[HISS] a regular As-As bond with added S near the interface of Al2O3 on As-terminated In0.5Ga0.5As(001), 1.2 Å into the In0.5Ga0.5As from interface 1, the upper As-terminated (001) face of In0.5Ga0.5As against Al2O3 (remark: one site in one model; the passivant doesn't stay bonded at the defect; includes a wider rearrangement of the stack; not checked against measurements): passivation reaction energy (negative if exothermic) exchanging atoms with orthorhombic S8 (Fermi level at mid-gap of In0.5Ga0.5As) = -0.63 eV, passivation reaction energy (negative if exothermic) from H2S, releasing H2 (Fermi level at mid-gap of In0.5Ga0.5As) = -0.13 eV
[r2SCAN] an O vacancy with added S near the interface of SiO2 on the polar faces of 4H-SiC, 0.7 Å into the amorphous SiO2 from interface 2, the C face, (000-1), of 4H-SiC against SiO2 (remark: one site in one model; not checked against measurements): passivation reaction energy (negative if exothermic) exchanging atoms with orthorhombic S8 (Fermi level at mid-gap of 4H-SiC) = -0.65 eV, passivation reaction energy (negative if exothermic) from H2S, releasing H2 (Fermi level at mid-gap of 4H-SiC) = -0.37 eV